At the HSE level, Ag on the Sn site in tetragonal rutile SnO2 (charge 0, spin 1/2, about C2h symmetry, nucleus: Sn with 6 O at 2.06 to 2.07 Å, 5.73 Å from the atom with the most spin, mean of 4 alike) (remark: the isotropic part lacks core polarization) shows an a_iso(¹¹⁹Sn) of 9.76 MHz and an A_dip(¹¹⁹Sn) (A∥ = A_iso + 2A_dip) of -0.14 MHz.